r2SCAN+D3(BJ) predicts that SrO₃ (100) (Aea2, orthorhombic) (14.7 Å film) has an ionization potential (IP) of 4.31 eV.